| Compound | Symmetry | Functional | States at the Fermi level [per eV per atom] |
|---|---|---|---|
| tetragonal Ag5InSn2 | I4/mmm | DFT-r2SCAN | 0.31 |
| hexagonal Ti5Sn3P | P6_3/mcm | DFT-r2SCAN | 0.56 |
| orthorhombic BaMg6Zn6 | Immm | DFT-r2SCAN | 0.32 |
| orthorhombic ScPtIn | Pnma | DFT-r2SCAN | 0.50 |
| cubic TcAl12 | Im-3 | DFT-r2SCAN | 0.21 |
| tetragonal ordered Hf0.5Zr0.5Al3 | I4mm | DFT-r2SCAN | 0.26 |
| hexagonal BaRh3B2 | P6/mmm | DFT-r2SCAN | 0.29 |
| tetragonal ZrNi2ZnAl4 | I4/mmm | DFT-r2SCAN | 0.40 |
| orthorhombic CuC5O2N2H3Br | Pmc2_1 | r2SCAN+rVV10 | 0.12 |
| orthorhombic La3WC3 | Cmcm | DFT-r2SCAN | 0.26 |
| La3Al2Si2 | Immm | DFT-r2SCAN | 0.42 |
| Hf7B4C4 | Immm | DFT-r2SCAN | 0.15 |
| Y6As3P2Te | C2/m | DFT-r2SCAN | 0.17 |
| rhombohedral Ba2MgAg6Al | R-3m | DFT-r2SCAN | 0.48 |
| orthorhombic NpRu2RhB2 | Cmmm | DFT-r2SCAN | 0.52 |
| orthorhombic CaInBi | Pnma | r2SCAN+rVV10 | 0.24 |
| tetragonal ZrFe4B4 | P4_2/nmc | DFT-r2SCAN | 0.31 |
| tetragonal VZn8 | I4/mmm | DFT-r2SCAN | 0.34 |
| monoclinic Y2ScHfP4 | P2/m | DFT-r2SCAN | 0.19 |
| tetragonal Hf5MnCo4 | P4/mmm | DFT-r2SCAN | 0.45 |
| monoclinic Ca8Mg2Pt | C2/m | DFT-r2SCAN | 1.01 |
| rhombohedral La2Ni15Ag2 | R-3m | DFT-r2SCAN | 1.08 |
| orthorhombic Cu6Au5Ge | Immm | DFT-r2SCAN | 0.27 |
| orthorhombic CuGe3Se4 | Pmn2_1 | DFT-r2SCAN | 0.20 |